Computed values

Q: What does r2SCAN+rVV10 give for a shorted thin-film capacitor of wurtzite-structured ZnO(0001) with N-terminated HfN(111) as top and bottom electrodes (8 cation layers thick, rock-salt HfN strained to match the film, abrupt interfaces, single domain) (remark: not checked against measurements; an electrode reconstructed; carriers spilled into the film in r2SCAN+rVV10, so barriers and fields reflect a pinned band edge, not the interface)?
A: The out-of-plane polarization at the film center normalized to the bulk value is 103 %.